First-principles data

r²SCAN+rVV10 predicts that TaNbS<sub>4</sub> [Pm] has a cell volume per atom of 19.7 Å^3/atom.